First-principles data

At the hybrid DFT (HSE06) level, Si₂Zn₄Zr₃ (space group P6̄2m) shows an average volume per atom of 16.6 Å3/atom.